Calculated properties

Compound	System	Theory	Remark	⁷¹Ga C_Q [MHz]	EFG asymmetry parameter η
glassy InGaZnO4	Ga atom (bonded to 4 O; 2.96 Å from the defect) at interstitial H (charge -1; as H on metal; nearest metals Zn at 1.6 Å, In at 1.9 Å, Zn at 2.6 Å, Ga at 3.0 Å and In at 3.3 Å)	r2SCAN	such values missed their lab check; a learned potential made the glass; usually not the lowest form at this charge	15.6	0.48
amorphous Ga2O3	Ga atom (bonded to 5 O at 1.84 to 2.24 Å), defect-free, quenched sample 2	r2SCAN	such values missed their lab check; a learned potential made the glass	24.8	0.17
amorphous In-Ga-Zn oxide (In:Ga:Zn = 1:3:2)	Ga atom (bonded to 6 O; to 4 O without the defect; 3.89 Å from the defect) at an O vacancy (charge +2; the missing O was bonded to 1 In, 1 Ga and 1 Zn; nearest metals In at 2.2 Å, Ga at 2.5 Å, Zn at 2.7 Å, Zn at 3.0 Å and Ga at 3.8 Å)	r2SCAN	such values missed their lab check; a learned potential made the glass; includes a lasting rearrangement of the glass	14.7	0.55
amorphous In-Ga-Zn oxide (In:Ga:Zn = 1:2:1)	Ga atom (with a share of the trapped electrons; neighbours O at 1.84, 1.90 and 1.92 Å; nearest metal In at 2.67 Å; 1.55 Å from the defect) at an O vacancy holding one H (charge -1; as H on metal; the missing O was bonded to 2 In and 1 Ga; nearest metals Ga at 1.6 Å, In at 1.9 Å, In at 2.3 Å, In at 3.2 Å and Zn at 3.3 Å)	LAK on r2SCAN geometries	such values missed their lab check; a learned potential made the glass; metals trap two of the electrons, and in HSE06 such forms are almost never as stable as charge +1	19.0	0.37
In-Ga-O in the amorphous phase (In:Ga at. ratio 1:5)	Ga atom (bonded to 4 O; 3.95 Å from the defect) at an O vacancy holding two H (charge 0; as two H on metals; the missing O was bonded to 1 In and 3 Ga; nearest metals Ga at 2.1 Å, Ga at 2.1 Å, In at 2.3 Å, Ga at 2.8 Å and In at 3.5 Å)	r2SCAN	such values missed their lab check; a learned potential made the glass	-18.9	0.37